Compound  Space group  Case  Functional  Remark  Result
Ga4BAs5  I-4  neutral B self-interstitial, 40-atom cell  r²SCAN  -  maximum displacement of a host atom from its unrelaxed position 0.766 Å
Mg7Pt2Au2  Imm2  -  optB88-vdW  doubtful: it includes the strain energy of another functional's geometry  E_f -0.67 eV atom⁻¹
RuWO5 (110)  Amm2  4.0 Å film  TM  doubtful: it includes the strain energy of another functional's geometry  surface energy per unit area 1.05 J/m2
Au5Zn2Ga2 (001)  C2/m  10.5 Å film  HSE  -  vacuum work function 4.30 eV
SrAuBi  P63/mmc  neutral Sr vacancy, 24-atom cell  TPSS  -  calculated HOMO-LUMO energy gap ΔEHL 0.000 eV
CdHg2S3  I-4m2  neutral S vacancy (next to 4 Hg), 30-atom cell  r²SCANh  -  calculated max. energy gap near EF 1.586 eV; calculated HOMO-LUMO energy gap ΔEHL 1.586 eV
Nb10Si6C  P-31m  neutral Si-on-Nb antisite (site 1 of 3), 34-atom cell, from the pure elements  rMS-RPBEl  doubtful: it includes the strain energy of another functional's geometry  formation energy 1.62 eV
Ba2HfOS3  Immm  -  LDA  -  electron effective mass m* 0.57 m_e
Cu2NiO3  Pmmn  (100) surface, 5.9 Å film  GGA-PBEsol  not the ground state  magnetization M 0.09 μ_B/atom
Zn2CdHgTe4  I-42m  -  Stillinger-Weber (force field)  -  B0 47 GPa
ordered Mg0.2Hg0.8Te (010)  R3m  6.9 Å film  AM05  doubtful: the cell's symmetry or starting geometry may have kept it from a lower structure  calculated band gap Eg 1.31 eV
MgIr2Zn6  -  (11-20) film, about 7 Å thick ({10-10} on the underlying hexagonal axes)  LDA  -  vacuum work function 4.41 eV